Calculated properties

the Sn(CH3)Cl3 + Al(CH3)3 → Sn(CH3)2Cl2 + Al(CH3)2Cl ligand-exchange transition state in the gas phase (S = 0 pathway) was studied in ωB97X-D3(BJ), where its r_Sn–Cl (breaking bond) equals 2.55 Å, its bond order (Mayer) of the Sn–Cl bond undergoing cleavage equals 0.53, its r_Al–C (breaking bond) equals 2.16 Å, its bond order (Mayer) of the Al–C bond undergoing cleavage equals 0.52, its bond-forming Sn···C distance equals 2.36 Å and its Mayer's bond order for the nascent tin-carbon bond equals 0.63.
Al on Ge's site next to Ga on Ge's site in rutile GeO2 (space group P42/mnm) (in its lowest form at each charge) was studied in DFT-HSE06 (remark: not checked against measurements), where its Ω_rel at q = 0 equals 4.1 Å3.
Within DD-PBE0 on HSE06 geometries, Sc on Mg's site next to a vacancy of Mg in MgO (space group Fm-3m) (charge 0, spin 1/2, about Cs symmetry, nucleus: Sc with 6 O at 2.03 to 2.18 Å, part of the defect, 4.59 Å from the atom with the most spin) (remark: transition-metal guests' couplings missed their lab check; HSE06, which gave the structure, may spread the hole too far) is found to have an isotropic component of the ⁴⁵Sc hyperfine interaction of -0.14 MHz and a ⁴⁵Sc dipolar hyperfine coupling constant T (A∥ = a_iso + 2T) of 0.18 MHz.
A surface O atom (bonded to 3 Al, and to In of the adsorbate; 0.1 Å below the adsorbate-free surface's top heavy atom; one of 3 alike) beside intact adsorbed InCl3 on bare α-Al2O3(0001) (coverage 0.73 per nm²) was studied in r²SCAN on r²SCAN+rVV10 geometries, where its ground-state q_Bader(O) equals -1.59 e and its Bader atomic charge q(O) in the core-hole final state, hole charge counted equals -0.94 e.
gaseous MoCl5(py) (name: pentachloro(pyridine)molybdenum) was studied in ωB97X-D3(BJ), where its ZPE equals 2.707 eV.
Within DFT (LDA), m-phase ZrO2 (P21/c) containing yttrium at 6.25% and vanadium at 6.25% of all cations (0 GPa, Zr28Y2V2O64 quasirandom supercell, single configuration) (remark: not checked against measurements) is found to have a smallest pseudocubic lattice constant of 5.074 Å, an intermediate-length cell edge in the pseudocubic setting of 5.163 Å and a largest of the three pseudocubic cell lengths of 5.271 Å.
A Ga atom (neighbours O at 1.87, 1.94, 1.95 and 1.97 Å; H at 1.74 Å; nearest metal Ga at 2.94 Å; 1.74 Å from the defect) at an O vacancy holding one H (charge +1; as H on metal; the missing O was bonded to 3 Ga; nearest metals Ga at 1.8 Å, Ga at 1.8 Å, Ga at 2.0 Å, Zn at 2.9 Å and Ga at 3.0 Å) in amorphous Ga-Zn-O with Ga:Zn = 5:1 was studied in r²SCAN ΔSCF (remark: not checked against measurements; a learned potential made the glass; without the cell's charged background, about 0.2 eV higher per unit of positive charge), where its core-electron binding energy shift ΔCEBE of Ga 2p from the Ga mean in the defect-free film equals 0.08 eV.
Within HSE06 ΔSCF on r²SCAN+rVV10 geometries, an O atom (in CHO2; bonded to C, and to Ti of the surface; one of 2 alike) of reacted HCOOH (split into CHO2 (on Ti) and H (on O)) on bare rutile TiO2(110) (coverage 0.87 per nm²) (remark: not checked against measurements; other products may be lower) is found to have an O 1s XPS chemical shift referenced to the O atom bonded to C in the free HCOOH molecule of -0.75 eV.